Simulation summary

| formula | space group | theory | formation energy per atom [eV/atom] |
|---|---|---|---|
| Mg2Al2Te2Se3 | P-3m1, trigonal | r2SCAN+rVV10 | -1.04 |